Simulation summary

Q: What does PBEsol give for cubic LiHfPtGa in F4̄3m?
A: The static dielectric constant ε_0 is 23.6.